{"formula": "KTlTe5", "sg": "Cm", "case": "neutral K vacancy, 28-atom cell, from the pure elements", "xc": "DFT-PBEsol", "defect formation enthalpy ΔHf [eV]": 2.47}
{"formula": "tetragonal AuBa2", "sg": "I4/mcm, no. 140", "case": "neutral V_{Au}, Ba-rich environment, 24 atoms per supercell", "xc": "DFT-HSE06", "remark": "doubtful: it includes the strain energy of another functional's geometry", "defect formation enthalpy ΔHf [eV]": 0.21}
{"formula": "monoclinic Ge10SiC", "sg": "Cm, no. 8", "case": "neutral V_{Ge} (site 4 of 10), 36-atom supercell, elemental reference states", "xc": "DFT-HSE06", "remark": "doubtful: it includes the strain energy of another functional's geometry", "defect formation enthalpy ΔHf [eV]": 2.92}
{"formula": "GaAlSb2", "sg": "P-4m2", "case": "neutral Ga vacancy (site 2 of 2), 48-atom cell, from the pure elements", "xc": "DFT-HSE06", "remark": "doubtful: it includes the strain energy of another functional's geometry", "defect formation enthalpy ΔHf [eV]": 3.05}
{"formula": "orthorhombic B5PAs2Sb2", "sg": "Imm2, no. 44", "case": "neutral O_{i}, 50-atom supercell, elemental reference states", "xc": "N12", "remark": "doubtful: it includes the strain energy of another functional's geometry", "defect formation enthalpy ΔHf [eV]": -2.03}
{"formula": "TiAl2Cl8", "sg": "C2/c", "case": "neutral Ti vacancy, 44-atom cell, from the pure elements", "xc": "HSE06+D3(BJ)", "remark": "doubtful: it includes the strain energy of another functional's geometry", "defect formation enthalpy ΔHf [eV]": 2.92}
{"formula": "hexagonal AgPt3", "sg": "P-6m2, no. 187", "case": "neutral C_{i}, Pt-rich environment, 36 atoms per supercell", "xc": "DFT-PBEsol", "defect formation enthalpy ΔHf [eV]": 1.41}
{"formula": "orthorhombic Au4FBr3", "sg": "Cmm2, no. 35", "case": "neutral V_{F}, 32-atom supercell, elemental reference states", "xc": "r2SCAN+D3(BJ)", "defect formation enthalpy ΔHf [eV]": 2.94}
{"formula": "trigonal Al3Ga3As4Sb2", "sg": "P3m1, no. 156", "case": "neutral Ga_{Al} (site 3 of 3), 48-atom supercell, elemental reference states", "xc": "BEEF-vdW", "remark": "doubtful: it includes the strain energy of another functional's geometry", "defect formation enthalpy ΔHf [eV]": 0.04}
{"formula": "tetragonal Pt3TiCa2Si4", "sg": "P-4m2, no. 115", "case": "neutral V_{Si} (site 1 of 3), 40-atom supercell, elemental reference states", "xc": "SevenNet-0 (machine-learned potential)", "defect formation enthalpy ΔHf [eV]": 0.93}
{"formula": "monoclinic Cu5Si2S7", "sg": "C2, no. 5", "case": "neutral S_{i}, 28-atom supercell, elemental reference states", "xc": "SevenNet-0 (machine-learned potential)", "defect formation enthalpy ΔHf [eV]": 1.85}
{"formula": "monoclinic ordered In0.25Al0.75N", "sg": "Pm, no. 6", "case": "neutral V_{N} (site 6 of 8), 32-atom supercell, elemental reference states", "xc": "DFT-HSE06", "remark": "doubtful: it includes the strain energy of another functional's geometry", "defect formation enthalpy ΔHf [eV]": 5.08}
{"formula": "trigonal MnTi2Te6", "sg": "P-3m1, no. 164", "case": "neutral Mn_{i}, 36-atom supercell, elemental reference states", "xc": "r2SCAN+rVV10", "remark": "doubtful: it includes the strain energy of another functional's geometry", "defect formation enthalpy ΔHf [eV]": -0.49}
{"formula": "cubic copper thiophosphate", "sg": "P-43m, no. 215", "case": "neutral V_{Cu}, 32-atom supercell, elemental reference states", "xc": "DFT-PBEsol", "defect formation enthalpy ΔHf [eV]": 0.30}
{"formula": "PtPdAgAl", "sg": "P4mm", "case": "neutral Pd-on-Al antisite, 32-atom cell, from the pure elements", "xc": "PET-OMAD-S (machine-learned potential)", "defect formation enthalpy ΔHf [eV]": 2.04}
{"formula": "monoclinic GaZn8Mg3", "sg": "Cm, no. 8", "case": "neutral V_{Zn} (site 2 of 4), 36-atom supercell, elemental reference states", "xc": "DFT (LDA)", "remark": "doubtful: it includes the strain energy of another functional's geometry", "defect formation enthalpy ΔHf [eV]": 0.46}